Nb1 O8 Ti2 W1 (Pm) by RPBE -> mean density of states in a window of roughly ±0.4 eV centred on EF 0.426 states/eV per atom